At the HISS + transition-state theory with a kT/h prefactor level, a Ge dangling bond back-bonded to three Ge atoms near the GeO2/Ge(110) interface (0.8 Å into the Ge from interface 2, total charge 0, reaction: Ge• + H2 → Ge-H + H) (remark: one path at one site in one model; the released atom ends up bonded, not free; not checked against measurements) shows a log10 of the forward rate constant (s⁻¹) from the ZPE-corrected barrier at 125 °C of -1.1, a log10 of the forward rate constant (s⁻¹) from the ZPE-corrected barrier at 400 °C of 4.8, a log10(k_rev/s⁻¹) with zero-point energy correction at 125 °C of 3.7 and a log10(k_rev/s⁻¹) with zero-point energy correction at 400 °C of 7.7. According to RPBE + transition-state theory with a kT/h prefactor, a regular Si-O bond near the interface of nitrided SiO2 on Si0.75Ge0.25(110) strained to Si (0.0 Å into the amorphous SiO2 from interface 1, total charge 0, reaction: among the atoms of Si-O + H2, a step that breaks H-H and forms Si-H and O-H) (remark: one path at one site in one model; a more direct path may be much lower; not checked against measurements) has a log10 of the forward rate constant (s⁻¹) from the ZPE-corrected barrier at 125 °C of -8.7, a log10 of the forward rate constant (s⁻¹) from the ZPE-corrected barrier at 400 °C of 0.4, a log10(k_rev/s⁻¹) with zero-point energy correction at 125 °C of 8.3 and a log10(k_rev/s⁻¹) with zero-point energy correction at 400 °C of 10.4. At the HISS + transition-state theory with a kT/h prefactor level, a Si dangling bond (three O back bonds) near the SiO2/Si(001) interface (model 2) (2.6 Å into the amorphous SiO2 from interface 1, total charge 0, reaction: Si-Cl + H2O → Si-OH + HCl) (remark: one path at one site in one model; not checked against measurements) shows a log10 of the forward rate constant (s⁻¹) from the ZPE-corrected barrier at 125 °C of -0.6, a log10 of the forward rate constant (s⁻¹) from the ZPE-corrected barrier at 400 °C of 5.2, a log10(k_rev/s⁻¹) with zero-point energy correction at 125 °C of -6.9 and a log10(k_rev/s⁻¹) with zero-point energy correction at 400 °C of 1.4.